Relaxed structures from a DFT study of these cases:
- MoO2Cl2 adsorbed on a full inhibitor layer of butanethiol (bound by BuSH → C4H9S* + ½ H2; 6.5 per nm²) on bare NiAl(110)
- the reaction MoO2Cl2 → MoO2Cl* + Cl* at a full inhibitor layer of butanethiol (bound by BuSH → C4H9S* + ½ H2; 6.5 per nm²) on bare NiAl(110)
- the reaction [C4H9S]* + MoO2Cl2 → Cl* + [C4H9S]MoO2Cl at a full inhibitor layer of butanethiol (bound by BuSH → C4H9S* + ½ H2; 6.5 per nm²) on bare NiAl(110)
- the reaction MoO2Cl2 → MoOCl2* + O* at a full inhibitor layer of butanethiol (bound by BuSH → C4H9S* + ½ H2; 6.5 per nm²) on bare NiAl(110)
- MoO2Cl2 adsorbed on a full inhibitor layer of butanethiol (bound by BuSH → C4H9S* + ½ H2; 6.5 per nm²), less one molecule per cell, on bare NiAl(110)
- the reaction [C4H9S]* + MoO2Cl2 → Cl* + [C4H9S]MoO2Cl at a full inhibitor layer of butanethiol (bound by BuSH → C4H9S* + ½ H2; 6.5 per nm²), less one molecule per cell, on bare NiAl(110)
- the reaction MoO2Cl2 → MoOCl2* + O* at a full inhibitor layer of butanethiol (bound by BuSH → C4H9S* + ½ H2; 6.5 per nm²), less one molecule per cell, on bare NiAl(110)
- the reaction MoO2Cl2 → MoO2Cl2* (between the inhibitors) at a full inhibitor layer of butanethiol (bound by BuSH → C4H9S* + ½ H2; 6.5 per nm²), less one molecule per cell, on bare NiAl(110)

They can include metastable forms and reference structures, such as a clean host or a free molecule. Learned potentials proposed many of the starting structures, and made any amorphous part.

A slab (Al32C20Cl2H45MoNi32O2S5, net moment 1.8 μB), relaxed in r2SCAN+rVV10 with the first 32 atoms held:
139
Lattice="11.4299 0 0 -5.7149 8.0822 0 0 0 30" pbc="T T F"
Al 1.429 0 6
Al 4.286 0 6
Al 7.144 0 6
Al 10.001 0 6
Ni 0 2.021 6
Ni 2.857 2.021 6
Ni 5.715 2.021 6
Ni 8.572 2.021 6
Al -1.429 4.041 6
Al 1.429 4.041 6
Al 4.286 4.041 6
Al 7.144 4.041 6
Ni -2.857 6.062 6
Ni 0 6.062 6
Ni 2.857 6.062 6
Ni 5.715 6.062 6
Ni 0 0 8.021
Ni 2.857 0 8.021
Ni 5.715 0 8.021
Ni 8.572 0 8.021
Al -1.429 2.021 8.021
Al 1.429 2.021 8.021
Al 4.286 2.021 8.021
Al 7.144 2.021 8.021
Ni -2.857 4.041 8.021
Ni 0 4.041 8.021
Ni 2.858 4.041 8.021
Ni 5.715 4.041 8.021
Al -4.286 6.062 8.021
Al -1.429 6.062 8.021
Al 1.429 6.062 8.021
Al 4.286 6.062 8.021
Al 10.007 0.01 9.931
Al 1.407 0.002 10.02
Al -1.441 4.046 9.979
Al 1.413 4.012 10.004
Al 4.306 3.976 10.008
Al 7.162 4.049 10.014
Ni 2.873 5.984 9.992
Al 1.404 8.079 9.982
Al 4.313 0.022 10.078
Ni -0.001 2.029 10.082
Ni 5.769 1.994 10.114
Ni 8.606 2.019 10.138
Ni -2.832 6.122 10.072
Ni 0.007 6.066 10.093
Ni 5.663 6.05 10.067
Ni 2.784 1.988 10.181
Ni 2.88 7.893 11.752
Ni 2.893 3.949 11.892
Ni -0.091 4.1 11.876
Ni -2.804 4.166 11.913
Ni 5.584 7.956 11.858
Ni 5.74 4.089 11.95
Al 1.504 6.013 12.049
Al 7.097 6.082 12.038
Ni -2.919 8.064 11.989
Al 4.355 1.92 12.123
Al -1.395 6.174 12.144
Al 7.151 2.07 12.163
Al 4.269 5.993 12.237
Ni 0.183 8.041 12.163
Al 1.256 1.977 12.422
Al 9.777 2.034 12.351
O -0.262 1.348 13.173
O 8.322 1.954 13.567
S 1.456 4.181 13.588
S 5.121 3.306 13.917
S -2.512 5.142 13.911
S 2.513 0.822 14.016
Mo 8.186 0.026 14.132
S 0.281 7.458 14.382
Cl 4.036 6.277 14.573
H -5.182 7.684 14.612
H -0.734 3.967 15.036
C -4.255 7.896 15.142
H 6.998 4.053 15.172
H 9.128 3.19 15.274
H 2.898 3.476 15.31
C -1.78 4.146 15.282
H -3.714 6.959 15.286
C 6.259 3.279 15.385
C 1.847 3.763 15.369
H 4.797 1.171 15.484
H 6.775 2.322 15.461
H 1.251 2.87 15.544
H -1.619 7.663 15.726
C 5.029 0.146 15.762
H 2.172 5.713 16.239
Cl 8.977 0.747 16.309
H 0.413 1.26 16.335
C 1.606 4.802 16.436
C 1.187 0.497 16.469
H 4.946 4.575 16.48
H 0.553 5.084 16.47
C 5.44 3.608 16.62
C -1.963 4.873 16.601
H -1.335 5.768 16.634
H 4.642 2.868 16.731
H -2.994 5.233 16.67
H 2.09 1.001 16.836
C 5.67 0.032 17.131
H 5.543 7.054 17.134
H 6.53 0.699 17.203
H 0.351 7.107 17.288
C -5.013 7.587 17.523
H -0.633 3.613 17.732
H 3.074 3.89 17.706
H -4.233 6.836 17.7
H 9.135 3.095 17.759
C -1.66 3.983 17.804
C 2.041 4.231 17.788
H 7.071 4.384 17.762
C 6.276 3.65 17.894
H 4.192 1.323 18.035
H 6.773 2.687 18.045
H 1.447 3.341 18.028
C 4.655 0.35 18.231
H -1.877 7.701 18.193
H -0.462 0.918 18.669
H 2.505 6.154 18.672
C 0.345 0.199 18.83
C 1.937 5.251 18.912
H 4.984 5.001 18.99
C 5.461 4.027 19.125
C -1.861 4.712 19.125
H 0.9 5.544 19.077
H 1.207 0.74 19.233
H -1.248 5.614 19.179
H 4.673 3.297 19.326
H -2.901 5.023 19.252
C 5.283 0.358 19.618
H 5.728 7.569 19.588
H 6.077 1.105 19.684
H 2.321 4.847 19.851
H 0.013 7.472 19.858
H -1.597 4.078 19.975
H 6.093 4.083 20.013
H 4.543 0.585 20.388

A slab (Al32C20H45Ni32S5), relaxed in r2SCAN+rVV10 with the first 32 atoms held:
134
Lattice="11.4299 0 0 -5.7149 8.0822 0 0 0 27.5" pbc="T T F"
Al 1.429 0 6
Al 4.286 0 6
Al 7.144 0 6
Al 10.001 0 6
Ni 0 2.021 6
Ni 2.857 2.021 6
Ni 5.715 2.021 6
Ni 8.572 2.021 6
Al -1.429 4.041 6
Al 1.429 4.041 6
Al 4.286 4.041 6
Al 7.144 4.041 6
Ni -2.857 6.062 6
Ni 0 6.062 6
Ni 2.857 6.062 6
Ni 5.715 6.062 6
Ni 0 0 8.021
Ni 2.857 0 8.021
Ni 5.715 0 8.021
Ni 8.572 0 8.021
Al -1.429 2.021 8.021
Al 1.429 2.021 8.021
Al 4.286 2.021 8.021
Al 7.144 2.021 8.021
Ni -2.857 4.041 8.021
Ni 0 4.041 8.021
Ni 2.858 4.041 8.021
Ni 5.715 4.041 8.021
Al -4.286 6.062 8.021
Al -1.429 6.062 8.021
Al 1.429 6.062 8.021
Al 4.286 6.062 8.021
Al 1.424 0.031 10.04
Al 4.29 0.036 10.047
Al 7.165 0.027 9.998
Al 9.996 0.025 9.955
Al 4.285 4.035 10.001
Al 1.384 4.065 10
Al 7.183 4.084 10.013
Ni 2.879 6.059 10.027
Ni 2.803 2.034 10.087
Ni -0.029 2.055 10.072
Ni 5.771 2.052 10.064
Ni 8.587 2.064 10.084
Al -1.44 4.089 10.065
Ni -2.866 6.114 10.121
Ni -0.002 6.112 10.097
Ni 5.711 6.058 10.053
Ni 2.763 4.044 11.888
Ni 5.79 4.044 11.909
Ni 2.948 8.069 11.893
Ni 5.595 8.073 11.877
Ni 5.82 0.045 11.974
Ni 2.845 0.066 12.042
Al 4.302 2.028 11.992
Ni -0.003 4.067 12.019
Al -1.43 2.046 12.13
Ni 8.533 4.048 12.051
Al -4.318 6.146 12.123
Al 1.504 6.096 12.059
Al 4.28 6.074 12.108
Al -1.421 6.169 12.109
Al 1.332 2.05 12.176
Al 7.191 2.069 12.151
S 4.174 3.956 13.55
S 6.89 0.561 13.937
S 0.033 5.359 13.861
S 2.224 0.922 14.042
S -3.312 5.13 13.985
H 6.049 7.516 14.324
H 4.839 1.485 14.822
C 0.947 0.026 15.012
H 6.699 3.48 15.034
H -0.78 7.831 15.027
C 5.497 0.68 15.139
H -0.385 1.683 15.108
H -1.092 3.773 15.232
H 6.041 5.122 15.154
H 2.938 3.01 15.339
C 3.747 3.745 15.342
C 6.943 4.52 15.258
C -0.2 4.382 15.403
H 0.667 3.724 15.479
H 2.542 5.519 15.589
H -4.217 7.424 15.664
C 0.079 0.977 15.804
H 4.624 3.286 15.798
H 4.051 7.825 15.838
C 3.379 5.009 16.08
H 4.217 5.707 16.067
H -1.197 5.971 16.419
H 0.694 1.564 16.499
C 10.414 0.242 16.565
C 5.984 0.866 16.561
H 6.551 1.801 16.646
C 7.548 4.679 16.641
C -0.351 5.3 16.601
H -3.388 5.655 16.721
H 0.535 5.938 16.683
H 6.693 0.069 16.813
H 9.083 1.919 16.81
H 8.33 3.928 16.773
H 5.152 7.541 17.184
H 4.106 1.635 17.293
C 9.583 1.172 17.433
H 2.101 4.055 17.513
C 3.023 4.642 17.522
H -1.423 7.992 17.474
C 4.831 0.859 17.562
H 5.96 3.622 17.628
H 5.783 5.361 17.645
H -1.46 3.927 17.83
C 6.515 4.555 17.753
H 3.793 3.976 17.924
C -0.572 4.554 17.915
H 8.811 0.635 17.985
H 2.162 6.565 18.047
H 0.256 3.863 18.099
H 10.209 1.697 18.158
C 2.876 5.841 18.446
H 3.828 6.36 18.569
H -1.574 6.174 18.947
C 5.299 1.059 18.997
H 5.787 2.029 19.122
C 7.127 4.603 19.145
C -0.731 5.496 19.099
H 0.16 6.109 19.236
H 6.026 0.295 19.281
H 7.862 3.805 19.279
H -3.792 5.553 19.316
H 2.53 5.539 19.437
H 4.469 1.008 19.704
H 6.366 4.491 19.92
H -0.909 4.948 20.027

A slab (Al32C16ClH36Ni32S4), relaxed in r2SCAN+rVV10 with the first 32 atoms held:
121
Lattice="11.4299 0 0 -5.7149 8.0822 0 0 0 30" pbc="T T F"
Al 1.429 0 6
Al 4.286 0 6
Al 7.144 0 6
Al 10.001 0 6
Ni 0 2.021 6
Ni 2.857 2.021 6
Ni 5.715 2.021 6
Ni 8.572 2.021 6
Al -1.429 4.041 6
Al 1.429 4.041 6
Al 4.286 4.041 6
Al 7.144 4.041 6
Ni -2.857 6.062 6
Ni 0 6.062 6
Ni 2.857 6.062 6
Ni 5.715 6.062 6
Ni 0 0 8.021
Ni 2.857 0 8.021
Ni 5.715 0 8.021
Ni 8.572 0 8.021
Al -1.429 2.021 8.021
Al 1.429 2.021 8.021
Al 4.286 2.021 8.021
Al 7.144 2.021 8.021
Ni -2.857 4.041 8.021
Ni 0 4.041 8.021
Ni 2.858 4.041 8.021
Ni 5.715 4.041 8.021
Al -4.286 6.062 8.021
Al -1.429 6.062 8.021
Al 1.429 6.062 8.021
Al 4.286 6.062 8.021
Al 1.435 0.045 10.035
Al 4.261 0.029 10.024
Al 7.18 0.037 10.002
Al 9.99 0.033 10.003
Ni 5.721 2.059 9.983
Al 1.396 4.073 9.998
Al 4.29 4.057 9.996
Al 7.171 4.068 10
Ni 2.885 6.061 10.016
Ni 5.723 6.071 10.05
Ni -0.03 2.059 10.121
Ni 2.821 2.05 10.097
Ni 8.626 2.072 10.119
Al -1.439 4.101 10.062
Ni -2.898 6.11 10.122
Ni 0.005 6.115 10.059
Ni 5.757 0.044 11.866
Ni 11.39 0.016 11.88
Ni 2.793 4.048 11.873
Ni 5.787 4.031 11.895
Ni 8.588 0.039 11.96
Al 4.351 2.03 12.033
Al 7.122 2.006 12.047
Ni 0.018 4.121 11.985
Ni 8.508 4.055 12.01
Ni 2.859 0.073 12.053
Al 1.501 6.149 12.079
Al 4.288 6.123 12.103
Al -1.433 6.153 12.099
Al 1.369 2.083 12.186
Al -4.32 6.15 12.177
Al -1.427 2.108 12.259
S 4.195 4.175 13.537
S 0.066 5.47 13.881
S 2.44 1.106 14.042
S -3.302 5.029 13.998
Cl 9.441 1.254 14.313
H 6.656 3.256 14.762
H -4.79 7.44 14.763
H 0.828 3.488 14.988
H -0.932 3.615 14.994
C 7.092 4.14 15.232
C -0.009 4.164 15.18
C 1.364 0.23 15.254
C 3.76 4.326 15.338
H 2.783 6.233 15.268
H 2.822 3.779 15.44
H 4.516 6.346 15.439
H 0.555 0.918 15.513
H 6.288 4.832 15.488
C 3.642 5.773 15.771
H 4.531 3.78 15.884
H 8.699 3.093 16.187
H -2.725 7.246 16.158
C 7.89 3.773 16.467
C -3.528 7.924 16.469
C 0.027 4.762 16.571
H -0.882 5.352 16.734
H 0.866 5.459 16.661
H 2.674 0.735 16.88
H -3.077 4.672 16.89
H 6.554 2.209 17.09
H 6.591 6.36 17.141
C 3.499 5.904 17.286
H 2.126 7.581 17.294
H 3.821 8.045 17.295
H -0.66 2.939 17.483
H 1.082 3.125 17.485
C 7.014 3.104 17.523
C -4.379 7.267 17.55
C 0.141 3.671 17.633
H 2.754 5.189 17.652
C 3.109 7.318 17.694
H 6.191 3.777 17.794
H 4.445 5.622 17.763
H -5.207 7.933 17.817
H 8.618 2.048 18.526
H -2.728 6.275 18.547
C 7.802 2.731 18.772
C -3.575 6.921 18.795
H 3.074 7.431 18.78
C 0.078 4.226 19.049
H 8.24 3.618 19.236
H -0.868 4.745 19.219
H 0.882 4.944 19.227
H -3.17 7.823 19.26
H 7.17 2.241 19.515
H -4.183 6.404 19.54
H 0.162 3.434 19.795
